Computed values

Formula & Symmetry & Theory & N(E$_F$) with SOC [per eV per atom] & Cohesive energy E$_c$ including the spin-orbit interaction [eV per atom] \\
\hline
orthorhombic La$_3$Ir$_5$Al$_6$ & Pmmn & DFT (r2SCAN) & 0.51 & 5.51 \\